Computed values

one-monolayer-thick NbOI$_2$ nanosheet adopting the NbOI$_2$ structure type, at +4% strain along the metal-oxygen chain axis with the other axis held, in a form with the cell's two metals shifted opposite ways, on the polar form's lattice / r2SCAN (remark: not checked against measurements) / ΔE relative to the polar phase 21.21 meV per 8-atom cell